{"formula": "SrTiTeO₆", "sg": "P312, trigonal", "case": "(112̄2) slab, against: Si", "xc": "r²SCAN+rVV10", "ionization energy calculated with the slab's functional [eV]": 7.24, "electron affinity (EA) from the exchange-correlation functional used for the slab [eV]": 4.14}
{"formula": "Mn5Si3-type Y₅Si₃", "case": "He interstitial", "xc": "DFT (r2SCAN)", "binding energy of an extra helium atom to the host lattice [eV]": -1.45, "effective volume of one added helium atom [Å³]": 4.6, "He-induced change in net cell magnetic moment (one atom added) [μB]": 0.00}
{"formula": "Dy5Pd2Sb", "sg": "I4/mcm", "case": "interstitial H", "xc": "DFT (r2SCAN)", "remark": "4f moments left out", "binding energy of an extra hydrogen atom to the host lattice [eV]": 1.07, "effective volume of one added hydrogen atom [Å³]": 1.0, "H-induced change in net cell magnetic moment (one atom added) [μB]": 0.00}
{"formula": "Ti₃Nb₂Ga₂C₄", "sg": "R3̄m, rhombohedral", "case": "NSP calculation", "xc": "DFT (r2SCAN)", "volume [Å³/atom]": 12.6}